Computed values

| Compound | Space group | Case | Method | Remark | Calculated band gap [eV] | experimental value |
|---|---|---|---|---|---|---|
| Ta2ScLaO8 | C2 | - | TASK | - | 4.7 | - |
| Hg2CdBeTe4 | P-42m | - | hybrid DFT (HSE06) | - | 1.2 | - |
| TlO | I4/mmm | on the lattice of InO | DFT (r2SCAN) | - | 0.0 | - |
| MoHfN2 | Pmma | - | hybrid DFT (HSE06) | - | 0.0 | - |
| ScAgSeTe | R-3m | - | hybrid DFT (HSE06) | - | 1.7 | - |
| PtPdNi2Si2 | P4mm | - | optB88-vdW | - | 0.0 | - |
| MgCN2 | R-3m | +2.25% biaxial strain in the (0001) plane, other dimensions held | HSE12 | - | 5.6 | - |
| IrLiTl2Cl6 | I4/m | - | DFT-PBEsol | - | 1.4 | - |
| Mn2BaNAs | I4mm | - | hybrid DFT (HSE06) | doubtful: it relaxed to a cell whose proportions differ from the given one's by over 8% | 0.3 | - |
| Ti2Zr2GeSi | P4mm | +2% biaxial strain in the (001) plane | hybrid DFT (HSE06) | - | 0.0 | - |
| NbGaO4 | P21212 | - | DFT (r2SCAN) | - | 2.6 | - |
| 4H-ZnS | P63mc | at 2.5 GPa | DFT-PBEsol | - | 2.3 | ZnS (4H, P63mc) at ambient pressure: band gap 3.85 eV |
| V4Ta2C3 | P3m1 | - | DFT-PBEsol | - | 0.0 | - |
| TiSiCSn | R3m | - | r²SCAN+SOC | - | 0.0 | - |
| Zn3AsBr3 | Pm | - | AM05 | - | 1.2 | - |
| Ta2ZnO6 | C2 | - | hybrid DFT (HSE06) | - | 5.7 | Ta2ZnO6 (Pbcn): band gap 4.36 eV |